TaNbN2 [Pmm2] by optB88-vdW (remark: doubtful: it includes the strain energy of another functional's geometry) -> formation energy -1.55 eV per atom
Ti2CSi [P2_1/m] by PET-OMAD-S (machine-learned potential) -> formation energy -0.80 eV per atom
SiO2 [Pna2_1] by r2SCAN (remark: doubtful: it includes the strain energy of another functional's geometry) -> formation energy -3.05 eV per atom [observed: SiO2 (phase not stated): formation enthalpy -909 kJ/mol (from combustion enthalpy of the element)]
Bi2InSbSe6 [Cm] by PET-OMat-S+D3(BJ) (machine-learned potential) -> formation energy -0.39 eV per atom